{"compound": "AgInGeSe4", "space_group": "I-4", "method": "r²SCAN+rVV10 and r²SCAN", "average ħω_LO [meV]": 20}
{"compound": "Sr3Ca3As4P2", "space_group": "P-62m", "method": "r²SCAN+rVV10 and r²SCAN", "average ħω_LO [meV]": 29}